DFT results

* calcium disilicide (R-3m), Ca excess of 0.2 at.%: r2SCAN + transition-state theory with r2SCAN vibrations (remark: this method missed its lab check on diffusion in compounds; a lower path may exist) D0 for net transport of whole formula units (not tracer), ⟂ c 0.0002 cm²/s, activation volume of the effective mass-transport diffusion coefficient of complete formula units, non-tracer, ⊥ c -0.08 atomic volumes